W substituting for Ti at the coincidence interface of C54 TiSi2(001) with bcc Ta(110), one solute atom per 1.18 nm², matched at 6:15 surface cells, rotated by 10.7°, Ta strained by 1.6% and 0.2%, with a the shortest axis and c the longest
functional: GGA-PBEsol
remark: the same calculation in r2SCAN missed its lab check; an idealized interface, with no sites tried inside the Ta; the conductor would break within itself first
effect of solute on work of separation, per solute atom, Rice-Wang (positive = cohesion-enhancing, negative = embrittling), Ta-side fracture surface carrying the solute: 3.09 eV